DFT results

Calculations on a polar o-phase (Pca21) Hf0.5Zr0.5O2 (010) film with 8 layers of metal ions and vacuum on both sides (2 H2O adsorbed for every 27 Å² of each face, alternately stacked Hf and Zr planes, polar direction parallel to c) with r2SCAN+rVV10 (remark: not checked against measurements) yield an effective coordination number in cation layer 1 from the surface, averaged over both faces of 6.8, an effective coordination number in cation layer 2 from the surface, averaged over both faces of 6.8, an effective coordination number in cation layer 3 from the surface, averaged over both faces of 6.8 and an effective coordination number in cation layer 4 from the surface, averaged over both faces of 6.8.
With RPBE//r2SCAN+rVV10, we obtain for the reaction OH* + EtSH → SEt* + H2O (surface group's replacement) on hydroxylated monoclinic ZrO2(-111), with 4.5 bridging OH per nm² (1.33 nm² cell) (remark: not checked against measurements; the product isn't quite the equation's) an E_rxn (separated products vs. separated reactants) of 0.24 eV, a reaction energy ΔE, separated reactants → adsorbed products (before desorption) of -0.34 eV and an energy required to desorb the gaseous product of 0.58 eV.
Calculations on a •N≡Si2Ga center near the Si3N4 interface with polar Al0.25Ga0.75N surfaces (1.1 Å into the amorphous Si3N4 from interface 1, the metal face, (0001), of Al0.25Ga0.75N against Si3N4, total charge 0, reaction: N• + H2 → N-H + H) with r2SCAN+rVV10 (remark: one path at one site in one model; the released atom ends up bonded, not free; more than one step, with one saddle converged; not checked against measurements) yield an E_TS relative to neutral DB + H2(g) of 1.90 eV.
Calculations on an O atom (bonded to 3 Al at 1.75 to 1.87 Å; 3.0 Å from the defect's centre; 3.4 Å into the amorphous Al2O3 from the interface) at an O vacancy (charge +2; 5.4 Å into the amorphous Al2O3 from the interface) in a stack of amorphous Al2O3 on β-Ga2O3(-201) with HSE (remark: one small model of the interface; the glass has partly ordered; includes a wider rearrangement of the stack; atoms move off their sites) yield a ground-state IAO charge of O of -0.90 e.
With r²SCAN, we obtain for off-center F on the Ti site in tetragonal TiAl3 (No. 139) (D0_22 structure) a relaxation volume in a 256-site supercell of 4.3 Å³, a shortest defect–Al distance of 1.90 Å and a distance of the F defect atom from the centre of its site of 1.39 Å.
Calculations on butyl(dimethylamino)dimethylsilane adsorbed on amorphous HfO2 with 6.7 OH per nm² (1.19 nm² cell) with transition-state theory on r2SCAN+rVV10 (remark: not checked against measurements; crowded by its periodic images; one patch of a glass that a learned potential made) yield an Arrhenius activation energy E_a,des for desorption of the intact molecule, T = 250 °C of 1.28 eV, a log10 of the desorption prefactor of the molecularly adsorbed species in s⁻¹ at 250 °C of 20.4, a log10 of the rate constant for non-dissociative desorption in s⁻¹ at 150 °C of 5.1, a log10 of the rate constant for non-dissociative desorption in s⁻¹ at 250 °C of 8.0, a log10 of the rate constant for non-dissociative desorption in s⁻¹ at 350 °C of 10.0 and a log10 of the rate constant for non-dissociative desorption in s⁻¹ at 450 °C of 11.4.
With HSE06 ΔSCF on r2SCAN geometries, we obtain for a Ga atom (with a share of the trapped electrons; neighbours O at 1.84, 1.87, 1.90 and 1.91 Å; nearest metal In at 3.07 Å; 2.26 Å from the defect) at an O vacancy (charge 0; the missing O was bonded to 1 In, 1 Ga and 1 Zn; nearest metals In at 1.8 Å, Zn at 1.9 Å, Ga at 2.3 Å, In at 2.9 Å and In at 3.5 Å) in amorphous InGaZnO4 (remark: not checked against measurements; a learned potential made the glass) a Ga 2p chemical shift in binding energy, referenced to the average of all Ga sites in the defect-free film of 0.37 eV.
Calculations on the gas-phase dissociative electron attachment e⁻ + Hf(OMe)4(NHMe2) → Hf(OMe)4⁻ + HNMe2 with PBE0-D3(BJ)//ωB97X-D3(BJ) (remark: not checked against measurements) yield a thermochemical onset at 0 K of 1.41 eV.
Calculations on a C atom (bonded to H, O and 2 C) of intact adsorbed AlMe2(OiPr) on hydroxylated α-quartz SiO2(0001) (9.7 geminal OH/nm²) (at a coverage of 0.70/nm²) with r2SCAN+rVV10 yield a C-H bond distance of 1.10 Å, a C-O bond distance of 1.43 Å, a r(C-C) of 1.52 Å and a vertical position with respect to the top non-H surface atom prior to adsorption of 2.5 Å.
With rev-vdW-DF2, we obtain for one nickel atom incorporated at the ruthenium lattice site 4.2 Å below the ruthenium/silicon-terminated (110) surface of RuSi with the CsCl-type structure a Ni height above the topmost atoms of the clean surface of -4.28 Å, a displacement Δr of Ni from its nominal lattice site of 0.04 Å, a shortest d(Ni–Si) of 2.51 Å, a shortest d(Ni–Ru) of 2.83 Å, an atoms-in-molecules (AIM) charge of nickel of -0.18 e and a largest atomic displacement in the host lattice of 0.11 Å.
Calculations on Ti-doped polar orthorhombic ZrO2 (Pca2₁) with Ti on 6.25% of cation sites (mechanically free, single Zr30Ti2O64 SQS, monodomain, long axis as 1, polarization as 3, sign of P taken from the fluorite reference) with r2SCAN+rVV10 (remark: not checked against measurements) yield a piezoelectric tensor component e33 of -2.12 C/m2, a piezoelectric tensor component e31 of -2.80 C/m2, a piezoelectric tensor component e32 of -2.52 C/m2, a piezoelectric tensor component e15 of -0.47 C/m2 and a piezoelectric tensor component e24 of 0.67 C/m2.
Calculations on the gas-phase ion-pair formation e⁻ + LaCl2(SMe) → LaCl2⁺ + SMe⁻ + e⁻ with ωB97M-V//ωB97X-D3(BJ) (remark: not checked against measurements) yield a thermochemical onset at 0 K of 7.85 eV.